Simulation summary

Calculations on the reaction Ge2H6(g) + H* → GeH3* + GeH4(g) (exchange with a surface group; the molecule's Ge atom gives one of its own H atoms to the leaving group, and takes the surface's) at a surface Si atom at a step's edge on H-covered Si(001)-2×1 with unrebonded SB steps (4.73 nm² cell) with transition-state theory on rev-vdW-DF2//r2SCAN+rVV10 (remark: not checked against measurements) yield a lg(r/s⁻¹) per free surface site, gas → TS, 1 Torr, 400 °C of -5.1, a lg(r/s⁻¹) per free surface site, gas → TS, 1 Torr, 600 °C of -3.2, a lg(r/s⁻¹) per free surface site, gas → TS, 1 Torr, 800 °C of -1.9, a lg(r/s⁻¹) per free surface site, gas → TS, 1 Torr, 1000 °C of -1.0, a log₁₀ of the first-order rate constant for reaction from the adsorbed state, in s⁻¹, at 400 °C of 3.4 and a log₁₀ of the first-order rate constant for reaction from the adsorbed state, in s⁻¹, at 600 °C of 5.6. Calculations on the etch step (*O)3SiF + NH3(g) → (*O)2SiF(NH2) + *OH (NH3 breaking the Si-O back bond) on low-cristobalite SiO₂(101) carrying 4.9 single silanol (≡Si–OH) sites per nm² (simulation box with 1.63 nm² in-plane area) with transition-state theory on HSE06-D3(BJ)//r2SCAN+rVV10 (remark: r2SCAN+rVV10 missed its lab check on barriers; a higher saddle may lie on the way) yield a common logarithm of the rate in s⁻¹ per empty site for crossing the barrier from the gas at 1 Torr and 250 °C of -8.5, a common logarithm of the rate in s⁻¹ per empty site for crossing the barrier from the gas at 1 Torr and 600 °C of -4.2, a base-10 logarithm of the first-order rate constant in s⁻¹ for reaction of the adsorbed reactant at 25 °C of -18.1, a base-10 logarithm of the first-order rate constant in s⁻¹ for reaction of the adsorbed reactant at 250 °C of -5.3 and a base-10 logarithm of the first-order rate constant in s⁻¹ for reaction of the adsorbed reactant at 600 °C of 1.6.